r2SCAN predicts that an interstitial hydrogen atom (H_i) in CaLa12Ni6 [Im-3, #204] has a single-atom hydrogen binding energy in the host of 1.00 eV, an excess volume of the cell with one added H atom over the pristine cell of 8.2 Å3 and a change in total magnetic moment of the cell on adding one H atom of -2.9 μB.
r2SCAN predicts that an interstitial hydrogen atom (H_i) in LaMg6Sn2 [C2/m, #12] has a single-atom hydrogen binding energy in the host of 0.09 eV, an excess volume of the cell with one added H atom over the pristine cell of 7.0 Å3 and a change in total magnetic moment of the cell on adding one H atom of 0.00 μB.